First-principles data

Cs2K2CdAs2 in R-3m | r²SCAN | mean atomic volume 43.8 A^3/atom
RuIrO4 in I41md | r²SCAN+rVV10 | mean atomic volume 10.4 A^3/atom
NaLa2TlSe3S in Pm | PBEsol | mean atomic volume 28.9 A^3/atom
In3Se in R-3m | PET-MAD-S 1.6 (machine-learned potential) | mean atomic volume 26.9 A^3/atom
Ba4Al4P4ON in Cmmm | PBEsol | mean atomic volume 23.8 A^3/atom
HfZrNb2Se6Te2 in Pm | rVV10 | mean atomic volume 25.4 A^3/atom
FeCo4Pt5 in Pmmm | PBEsol | mean atomic volume 13.0 A^3/atom
K2FeRuO6 in R3m | PBEsol | mean atomic volume 13.4 A^3/atom